DFT results

crystal, case, method, remark, thermodynamic transition level ε(+5/+2) relative to the valence band maximum of amorphous In2O3 [eV]
"near-interface O vacancy with 2 N substituted for 2 O beside it, for amorphous HfO2 on amorphous In2O3", 1.3 Å into the amorphous In2O3 from interface 1, r2SCAN, one site in one model; one charge is only metastable; the glass itself may hold the carrier; the defect moves or rebonds away from this site; an unsure charge correction; the same calculation in HSE06 missed its lab check, 1.21